First-principles data

α-cristobalite SiO2(101) with 4.9 single silanols per nm², band of the antisymmetric Si-C stretch of CH3 bonded to Si (mixed with the skeletal bend at Si bonded to two C, Cl and O; rock of CH3 bonded to Si; one mode per cell) at the reacting site after the step O-H* + SiMe3Cl → O-SiMe2Cl* + CH4, 1.6 nm² cell / r2SCAN+rVV10 (remark: the product may have lower forms) / contribution of the assigned motion to the band 59 %